Computed values

ZrSe2Br2 [C2/m, No. 12], (001) biaxial strain, ε = -2.4%
functional: HSE06+D3
longest distance from Zr to its first shell of neighbours: 2.790 Å

ZrMo2O8 [Pmn21]
functional: r2SCAN meta-GGA
longest distance from Zr to its first shell of neighbours: 2.115 Å

ZrCoZn [Cmcm], -1.6% uniaxial strain along [001]
functional: r2SCAN meta-GGA
longest distance from Zr to its first shell of neighbours: 3.300 Å
mean transverse strain: 0.526 %

ZrSe2I2 [C2/m, No. 12], (001) biaxial strain, ε = +2%
functional: r2SCAN+D3(BJ)
longest distance from Zr to its first shell of neighbours: 3.079 Å
strain normal to the (001) plane: -0.974 %

NbTaZr2O8F2 [P2, No. 3], (001) biaxial strain, ε = +0.75%
functional: HSE06 hybrid DFT
longest distance from Zr to its first shell of neighbours: 2.390 Å
strain normal to the (001) plane: -0.561 %

ZrS3 (zirconium sulfide) [P2_1/m, No. 11], -1% uniaxial strain parallel to [100]
functional: HSE06+D3
longest distance from Zr to its first shell of neighbours: 2.696 Å
mean transverse strain: 0.211 %

intermetallic CuZr2 [C2/m, No. 12], under 7.5 GPa pressure
functional: r2SCAN meta-GGA
longest distance from Zr to its first shell of neighbours: 3.248 Å
change in volume: -6.026 %